DFT results

HSE06 run on α-Al₂O₃, Ir interstitial defect, charge -2, spin 1/2, about C1 symmetry, nucleus: Al with 5 O at 1.80 to 2.20 Å, 2.29 Å from the atom with the most spin (remark: a lower, rearranged state exists; the isotropic part lacks core polarization) finished: smallest-magnitude principal component of A(²⁷Al) = 25.3 MHz, aluminum-27 A-tensor principal value ranked second by magnitude = 26.2 MHz, largest-magnitude principal value of the ²⁷Al hyperfine tensor = 36.3 MHz
HSE06 run on wurtzite AlN (P63mc), Ga on Al's site next to O on N's site, charge 0, spin 1/2, about Cs symmetry, nucleus: Al with 4 N at 1.87 to 1.90 Å, 6.27 Å from the atom with the most spin, mean of 2 alike (remark: this charge is never the stable one; rough, as it's sensitive to the k-mesh; the isotropic part lacks core polarization) finished: smallest-magnitude principal component of A(²⁷Al) = 7.51 MHz, aluminum-27 A-tensor principal value ranked second by magnitude = 7.82 MHz, largest-magnitude principal value of the ²⁷Al hyperfine tensor = 7.95 MHz